Computed values

## Sc2La2O5 in Imma
r2SCAN's bands fitted to HSE06's (with spin-orbit coupling) results
signed HSE06+SOC energy gap of the underlying bands (negative = overlap): 0.02 eV

## RhNi3NaCs2Te6 in R-3m, temperature: 300, bands: hse06, doping: 19
r2SCAN's bands fitted to HSE06's (with spin-orbit coupling) results
signed HSE06+SOC energy gap of the underlying bands (negative = overlap): 1.04 eV

## Rh5TlS8 in P-1, temperature: 600, bands: hse06, doping: 19
r2SCAN's bands fitted to HSE06's (with spin-orbit coupling) results
signed HSE06+SOC energy gap of the underlying bands (negative = overlap): 1.22 eV

## CdTe2 in Pa-3, temperature: 600, bands: hse06, doping: 19
r2SCAN's bands fitted to HSE06's (with spin-orbit coupling) results
signed HSE06+SOC energy gap of the underlying bands (negative = overlap): 0.98 eV

## OsGa2 in I4/mmm
r2SCAN's bands fitted to HSE06's (with spin-orbit coupling) results
signed HSE06+SOC energy gap of the underlying bands (negative = overlap): 0.51 eV

## AuCdAgGeTe4 in I-4, temperature: 300, bands: hse06, doping: 20
r2SCAN's bands fitted to HSE06's (with spin-orbit coupling) results
signed HSE06+SOC energy gap of the underlying bands (negative = overlap): 0.01 eV

## Ba3Ge4As6 in C2/m, temperature: 300, bands: hse06, doping: 19
r2SCAN's bands fitted to HSE06's (with spin-orbit coupling) results
signed HSE06+SOC energy gap of the underlying bands (negative = overlap): 1.34 eV

## As4S4 in I-42m, temperature: 600, bands: hse06, doping: 21
r2SCAN's bands fitted to HSE06's (with spin-orbit coupling) results
signed HSE06+SOC energy gap of the underlying bands (negative = overlap): 2.17 eV

## beta-HgS
r2SCAN's bands fitted to HSE06's (with spin-orbit coupling) results
signed HSE06+SOC energy gap of the underlying bands (negative = overlap): 0.37 eV

## InAuZn2Te4 in I-42m, temperature: 600, bands: hse06, doping: 19
r2SCAN's bands fitted to HSE06's (with spin-orbit coupling) results
signed HSE06+SOC energy gap of the underlying bands (negative = overlap): 0.79 eV

## CuNaO in Cmme, temperature: 600, bands: hse06, doping: 21
r2SCAN's bands fitted to HSE06's (with spin-orbit coupling) results
signed HSE06+SOC energy gap of the underlying bands (negative = overlap): 2.42 eV

## Cu2MoO4 in I-4, temperature: 900, bands: hse06, doping: 19
r2SCAN's bands fitted to HSE06's (with spin-orbit coupling) results
signed HSE06+SOC energy gap of the underlying bands (negative = overlap): 1.99 eV

## SnSb2Te4 in R-3m, temperature: 600, bands: hse06, doping: 19
r2SCAN's bands fitted to HSE06's (with spin-orbit coupling) results
signed HSE06+SOC energy gap of the underlying bands (negative = overlap): 0.12 eV

## WSi2 in Fddd
r2SCAN's bands fitted to HSE06's (with spin-orbit coupling) results
signed HSE06+SOC energy gap of the underlying bands (negative = overlap): -0.29 eV

## MgAg2GeTe4 in I-42m, temperature: 900, bands: hse06, doping: 19
r2SCAN's bands fitted to HSE06's (with spin-orbit coupling) results
signed HSE06+SOC energy gap of the underlying bands (negative = overlap): 0.61 eV

## MoNbTiSb2Te5 in Cm, temperature: 600, bands: hse06, doping: 21
r2SCAN's bands fitted to HSE06's (with spin-orbit coupling) results
signed HSE06+SOC energy gap of the underlying bands (negative = overlap): 0.92 eV

## Al2Ga2Au3CuTe8 in P-4, temperature: 600, bands: hse06, doping: 19
r2SCAN's bands fitted to HSE06's (with spin-orbit coupling) results
signed HSE06+SOC energy gap of the underlying bands (negative = overlap): 0.82 eV

## BiAgTeSe in R3m, temperature: 300, bands: hse06, doping: 20
r2SCAN's bands fitted to HSE06's (with spin-orbit coupling) results
signed HSE06+SOC energy gap of the underlying bands (negative = overlap): 0.28 eV

## TlNaO2 in R-3m, temperature: 600, bands: hse06, doping: 21
r2SCAN's bands fitted to HSE06's (with spin-orbit coupling) results
signed HSE06+SOC energy gap of the underlying bands (negative = overlap): 1.80 eV

## Al2Si7As2 in R3m
r2SCAN's bands fitted to HSE06's (with spin-orbit coupling) results
signed HSE06+SOC energy gap of the underlying bands (negative = overlap): 0.08 eV